DFT results

## SrCuPdF$_6$ (P312, #149)
r²SCAN results
formation energy: -2.44 eV per atom